DFT results

At the DFT (PBEsol) level, intermetallic Ta₄W₂Ti₃ in P3̄m1 (remark: without LO-TO splitting) shows a highest zone-center phonon frequency of 220 cm-1.
According to PET-OMat-S (machine-learned potential), GaInPSb in Pmm2 (remark: without LO-TO splitting) has a highest zone-center phonon frequency of 298 cm-1.
At the r2SCAN meta-GGA level, intermetallic V₂Os in P3̄m1 (remark: without LO-TO splitting) shows a highest zone-center phonon frequency of 304 cm-1.
At the DFT (PBEsol) level, Na₂CaHfTe₄ (sodium calcium hafnium telluride) in P2/m (at 2 GPa) (remark: without LO-TO splitting) shows a highest zone-center phonon frequency of 220 cm-1.
At the HSE06 hybrid DFT level, Sr₂SiS₄ in Ama2 (remark: without LO-TO splitting) shows a highest zone-center phonon frequency of 542 cm-1.
At the DFT-LDA level, Ca₃NF₃ in Pm3̄m (remark: without LO-TO splitting) shows a highest zone-center phonon frequency of 381 cm-1.
At the DFT (PBEsol) level, anti-CdI2-type Ti₂O (shear strain of +1.5% between the [112̄0] and [11̄00] directions) (remark: without LO-TO splitting) shows a highest zone-center phonon frequency of 507 cm-1.
At the DFT (PBEsol) level, InCdIr₄Sr₄Si₂ in I4mm (remark: without LO-TO splitting) shows a highest zone-center phonon frequency of 382 cm-1.
At the PET-OMat-S (machine-learned potential) level, Pb₃MgSe₄ (lead magnesium selenide) in P4/mmm (remark: without LO-TO splitting) shows a highest zone-center phonon frequency of 208 cm-1.
According to DFT (PBEsol), Ga₂AlInP₄ (gallium aluminum indium phosphide) in Amm2 (remark: without LO-TO splitting) has a highest zone-center phonon frequency of 413 cm-1.
At the PET-MAD-S 1.6 (machine-learned potential) level, Hf₂VIrO₈ (hafnium vanadium iridium oxide) in Cmm2 (remark: without LO-TO splitting) shows a highest zone-center phonon frequency of 776 cm-1.
According to MACE-MPA-0 (machine-learned potential), Ca₃PtO₄ (calcium platinum oxide) in I4/mmm (remark: without LO-TO splitting) has a highest zone-center phonon frequency of 653 cm-1.
According to PET-OMAD-S (machine-learned potential), intermetallic VW₄ in R3̄m (remark: without LO-TO splitting) has a highest zone-center phonon frequency of 267 cm-1.
At the MACE-MPA-0 (machine-learned potential) level, intermetallic RuAl₂ in I4/mmm (remark: without LO-TO splitting) shows a highest zone-center phonon frequency of 419 cm-1.
At the r2SCAN meta-GGA level, intermetallic YCoAl₂ in Cmcm (remark: without LO-TO splitting) shows a highest zone-center phonon frequency of 357 cm-1.
At the r2SCAN meta-GGA level, CsRb₂InBr₄ (cesium rubidium indium bromide) in P2/m (+3.6% axial strain in the [010] direction) (remark: without LO-TO splitting) shows a highest zone-center phonon frequency of 102 cm-1.